Computed values

| compound | symmetry | method | surface energy [J/m2] |
|---|---|---|---|
| (01-1) triclinic ThAu2F8 surface | P-1 | r²SCAN+rVV10 | 0.23 |
| (011) orthorhombic LiGeSbTe3 surface | Imm2 | r²SCAN | 0.24 |